Calculated properties

1. gas-phase protolysis WH2Cp2 + CH3CH2OH → WH(CH3CH2O)Cp2 + H2: ωB97X-D3(BJ) change in entropy from reactants to products at 298 K and 1 bar -54.9 J/(mol K), ZPE contribution to the enthalpy of reaction -19.4 kJ/mol
2. rhombohedral Bi2Te3 [R-3m], Ru on Bi's site: HSE (remark: spin-orbit coupling matters here, and is left out; less sure for a partly filled d or f shell; this method missed its lab check) (0/-) defect level above the top of the valence band 0.33 eV, (0/-) defect level below the bottom of the conduction band 0.54 eV
3. clean Ni(111), ordered monolayer of the thiol C11H25NS (R-SH → RS* + ½ H2, R = 11-aminoundecyl), packing density 4.81 molecules/nm², 1 per supercell: rev-vdW-DF2 (remark: this kind of calculation missed its lab check; such tilts were far too large) θ_tilt of the chains (vs surface normal) 36 °
4. fluorinated α-Al2O3(0001), with 10.2 F per nm², reaction Al* + 3 F* + 2 Hdmae(g) → Al vacancy + AlF(dmae)2(g) + 2 HF(g) (dmae = 2-dimethylaminoethoxide) at a top Al atom (originally bonded to 3 F and 3 O), in a rebuilt form of the surface, 1.37 nm² cell: ωB97M-V//r²SCAN+rVV10 (remark: r2SCAN+rVV10 missed its lab check on which materials etch; the surface has many rebuilt forms, and lower ones may exist) ΔE_rxn per atom removed (overall reaction) 3.56 eV
5. amorphous phase of Y₂Si₂O₇, one Ne atom, at one cell's bottleneck, in a ring of 2 Y, 3 Si and 5 O atoms, centred 1.22 Å from the nearest atom of the undisturbed glass, closest contact Ne to O 2.34 Å: PBE0-D3(BJ) on r²SCAN+rVV10 geometries (remark: not checked against measurements; a learned potential made the glass; bonds of the glass change) permeation barrier (highest point on the lowest-barrier path through the glass, relative to the free gas) 2.27 eV, diffusion activation energy ED (maximum along the most favourable pathway through the glass, measured from the most stable site) 2.07 eV
6. RuCp2 adsorbed on Cu(100), with half a layer of Cl in fourfold hollows (c(2×2)), adsorbed without dissociation, 0.99/nm²: r²SCAN+rVV10 Bader net charge on the adsorbed molecule or its fragments 0.13 e, adsorption-induced work function change -0.70 eV
7. ordered Hf₀.₅Zr₀.₅O₂ [Pc], Fe_Hf center, polar orthorhombic phase, Hf and Zr in alternate (001) planes, charge +1, spin 5/2, about C1 symmetry, nucleus: Hf with 7 O at 2.02 to 2.29 Å, 4.07 Å from the atom with the most spin: PBEsol on HSE06 geometries (remark: a lower, rearranged state exists; not a gapped ground state in this method) N↑ − N↓ in the atom's Voronoi cell -0.007 electrons
8. Y,H-codoped monoclinic Hf₀.₅Zr₀.₅O₂ (P21/c) with Y on 6.25% of cation sites and H on 3.12% of anion sites, fully relaxed Hf₁₅Zr₁₅Y₂O₆₂H₂ supercell, one special quasi-random structure: r²SCAN+rVV10 CN_eff(O) 3.4, average bond distance of O to its bonded neighbors 2.138 angstrom, CN_eff(H) 2.9, average bond distance of H to its bonded neighbors 2.126 angstrom
9. bilayer of a-HfO₂ on top of a-InGaZn₄O₇, Zn atom (bonded to 4 O at 1.86 to 2.18 Å; 2.7 Å from the defect's centre; 2.6 Å into the amorphous InGaZn4O7 from the interface) at an O vacancy (charge +2; 2.7 Å into the amorphous InGaZn4O7 from the interface) in a stack: PBEsol ΔSCF on HSE06 geometries (remark: atoms' shifts narrowly missed their lab check; one small model of the interface; includes a wider rearrangement of the stack) Zn 2p BE shift vs. the same atom without the defect 0.50 eV, initial-state part of the defect-induced Zn 2p BE shift (same atom, with vs. without the defect) 0.58 eV, Zn 2p ΔBE, final-state part (with defect minus without, same atom) -0.08 eV
10. S-for-anion substituted Pca21 HfO₂, 3.12% of the anion sites, Hf₃₂O₆₂S₂ supercell, cell shape and volume relaxed to zero stress: r²SCAN+rVV10 density ρ 10.444 g/cm^3, effective frequency of the polar phonons 301 cm⁻¹
11. diamond cubic Si [Fd3̄m], Zn_Si–Ge_Si complex, M_tot = 2 μ_B at q = 0, M_tot = 1 μ_B at q = -1: r²SCAN (remark: the spin is unsure; the carrier changes its orbital on the way; depends on the cell's size; such barriers missed their lab check, and real ones can be far lower) Marcus electron-capture barrier, q = 0 1.54 eV, ΔEb for h⁺ capture (Marcus), initial charge state -1 0.15 eV
12. clean monoclinic HfO₂(1̄11) surface, surface O atom (bonded to 2 Hf, and to Br of the adsorbate; 0.1 Å above the adsorbate-free surface's top heavy atom) beside reacted Br2 (split into Br (on Hf) and Br (on O)), 0.76 nm⁻² coverage: PBEsol ΔSCF on r²SCAN+rVV10 geometries (remark: its lab check passed, but had no case like this; other products may be lower; less sure, as electrons probably drifted into a level that the hole pulls down) O 1s binding energy (referenced to the vacuum level of the adsorbate-free surface, calibrated to one measured line) 537.11 eV, O 1s CLS relative to the substrate component 1.46 eV
13. dissociation of adsorbed Co(CH₂CHCH₂)(CO)₃ into adsorbed Co(CO)₃ and CH₂CHCH₂ on Si-terminated CoSi₂(111) with 8.1 preadsorbed H atoms per nm², surface cell area 1.49 nm²: harmonic transition-state theory on r²SCAN+rVV10//rev-vdW-DF2 (remark: the same calculation in rev-vdW-DF2 missed its lab check on clean surfaces' barriers; the layer has a lower arrangement that the search missed; a lower path may have been missed; may be too fast, as any rise to the separated fragments isn't counted) log10(k1/s⁻¹), forward step, T = 200 °C 8.5, log10(k1/s⁻¹), forward step, T = 300 °C 9.5, log10(k1/s⁻¹), forward step, T = 400 °C 10.1
14. m-O₂Zr, Nb_Zr–Ga_Zr complex, charge +1, spin 1/2, about C1 symmetry, nucleus: O with 3 Zr at 2.04 to 2.18 Å, 2.94 Å from the atom with the most spin: HSE (remark: a lower, rearranged state exists) local p-channel spin population (PAW-sphere projection) 0.021 electrons
15. solid Zr(C13H14)(OMe)(Me) (C13H14 has SMILES CC(C)(c1ccc[cH-]1)c1ccc[cH-]1), molecular crystal, space group P21/c, 4 formula units per primitive cell: rev-vdW-DF2 lowest zone-centre optical phonon wavenumber 28 cm⁻¹
16. gaseous InO(OH), name: hydroxooxoindium: G0W0@ωB97X-D3(BJ)//ωB97X-D3(BJ) (remark: not checked against measurements) ionization energy of occupied level 8, counted from the highest, degenerate levels grouped 27.6 eV, ionization energy of occupied level 9, counted from the highest, degenerate levels grouped 31.4 eV